Calculated properties

We ran r²SCAN+rVV10 on a top Mn atom (originally bonded to 5 Cl) carrying 1 py (py = pyridine) on MnCl2(10-14) (1.58 nm² cell) and found that its Bader charge of the Mn atom is 1.44 e, its total Bader charge of the ligands is 0.08 e, its outward displacement of the Mn atom is 0.31 Å, its length of the Mn atom's shortest bond to the surface is 2.46 Å and its number of the Mn atom's remaining bonds to the surface is 5.